Simulation summary

formula	space group	theory	bulk modulus [GPa]
Ir2Pt2Zn	R-3m	DFT-LDA	305
Tb2Pd2Sn	P4/mbm	DFT (r2SCAN)	97
ScReRu2Si4	P-1	DFT (r2SCAN)	202
LaCo2Al3	P6/mmm	DFT (r2SCAN)	101
CoTeSe	P2_1/c	DFT (r2SCAN)	85
phosphorus trioxide	P2_1	r2SCAN+rVV10	29
SnSi9	I-4	DFT (r2SCAN)	89
LiY2I3	I4/mmm	r2SCAN+rVV10	27
Ca3AuAl3Ge2	P-62m	r2SCAN+rVV10	72
LiSc4Fe3Ir8	Pm-3m	DFT (r2SCAN)	191
MoOsIr2	Cmcm	DFT (r2SCAN)	375
Pt3In2	Pmma	DFT (r2SCAN)	163